{"compound": "rhombohedral BaTiO3", "space_group": "R3m", "system": "Nb on Ba's site", "method": "DD-RSH-CAM", "Nb–O nearest-neighbour bond length for charge +3 [angstrom]": 1.90, "off-centre displacement of the Nb atom at charge +3 [angstrom]": 1.07, "Nb–O nearest-neighbour bond length for charge +2 [angstrom]": 1.95, "off-centre displacement of the Nb atom at charge +2 [angstrom]": 1.01, "Nb–O nearest-neighbour bond length for charge +1 [angstrom]": 1.94, "off-centre displacement of the Nb atom at charge +1 [angstrom]": 1.12}